* YAlIn2N4 in P-42m: DFT-PBEsol mean electron effective mass 0.18 m_e
* VLiTe2 in P63/mmc: DFT-r2SCAN mean electron effective mass 0.95 m_e
* Zn3CdSeTe3 in R3m: N12 mean electron effective mass 0.08 m_e
* Sr2Ba2AsSbCl2 in P2/m: DFT-r2SCAN mean electron effective mass 0.44 m_e
* ZnNaKTe2 in I-4m2: MS2 mean electron effective mass 0.18 m_e
* Zn3Hg2CdS6 in Pmm2: DFT-PBEsol mean electron effective mass 0.10 m_e
* LuYO3 in R32: optB88-vdW mean electron effective mass 0.45 m_e
* Li4SrBi2 in R-3m: DFT-PBEsol mean electron effective mass 0.32 m_e
* Ba2AuN in R-3m: EV93 mean electron effective mass 0.30 m_e
* CdLi2GeSe2Te2 in Fmm2: DFT-r2SCAN mean electron effective mass 0.27 m_e
* SnHf2S2Se4 in P3m1: vdW-DF-cx mean electron effective mass 0.45 m_e
* SnCa3Sr3S8 in R-3m: DFT (LDA) mean electron effective mass 0.33 m_e
* SnHf2SiO8 in Cmm2: DFT-r2SCAN mean electron effective mass 0.61 m_e
* InAlSi2O7 in C2: AM05 mean electron effective mass 0.45 m_e
* In4P3As in P3m1: DFT-PBEsol (remark: doubtful: the gap is so narrow that the bands may be inverted) mean electron effective mass 0.03 m_e
* Al2ZnSrO5 in C2: optB88-vdW mean electron effective mass 0.36 m_e
* CaSrO2 in Pnma: DFT-r2SCAN mean electron effective mass 0.44 m_e
* AlSbSiS in P3m1: TASK mean electron effective mass 0.53 m_e
* AgCuIn2S4 in I-42m: DFT-r2SCAN mean electron effective mass 0.08 m_e
* SnY2MgO6 in R-3: r²SCAN+D3(BJ) mean electron effective mass 0.46 m_e
* Mg2SeTe in P4/mmm: DFT-r2SCAN mean electron effective mass 0.26 m_e
* InRbO2 in R-3m: DFT-r2SCAN mean electron effective mass 0.30 m_e
* AgBa2P in R-3m: vdW-DF3-opt1 mean electron effective mass 0.29 m_e
* PdRbKH2 in Cmcm: rev-vdW-DF2 mean electron effective mass 0.33 m_e
* RbCsTe in P4/nmm: PBEsol+D3(BJ)-ATM mean electron effective mass 0.31 m_e
* AlInTlAgF6 in F-43m: DFT-r2SCAN mean electron effective mass 0.54 m_e
* Cd3MgTe2SSe in Pm: optB88-vdW mean electron effective mass 0.10 m_e
* InNaCl4 in I-4: DFT-PBEsol mean electron effective mass 0.72 m_e
* PbBaSO6 in P312: r²SCAN+rVV10 mean electron effective mass 0.47 m_e
* HfRbCsCl2I4 in Cm: DFT-PBEsol (remark: doubtful) mean electron effective mass 1.28 m_e
* AlGe3C3N in Pm: AK13 mean electron effective mass 0.45 m_e
* TaSrNO2 in Ima2: DFT (LDA) mean electron effective mass 0.46 m_e